Calculated properties

GaInLa₂O₆ (P2₁/c) was studied in DFT-HSE06, where its optical permittivity ε_opt equals 4.29, its n equals 2.07, its optical birefringence equals 0.029, its sub-bandgap reflectance equals 0.122 and its α_el equals 16.2 Å³ per formula unit.